When ScPd2Sn2 (Pmmn) (temperature: 1270, phases: melt) is calculated with r²SCAN, the ρ_melt at T = 1270 K from ab initio MD is 7.50 g/cc, the mean atomic diffusivity D in the liquid phase (AIMD, 1270 K) is 1.8 10⁻⁵ cm²/s and the AIMD DOS at EF of the melt at 1270 K is 0.50 per eV and atom.